- Pt₂AgCu₃ (space group P4/mmm): EAM (force field) (remark: without LO-TO splitting) highest phonon wavenumber at q = 0 (without LO–TO splitting) 233 cm^-1
- Sr3Cd2Sn2 (space group Immm): PET-MAD-S 1.6 (machine-learned potential) (remark: without LO-TO splitting) highest phonon wavenumber at q = 0 (without LO–TO splitting) 162 cm^-1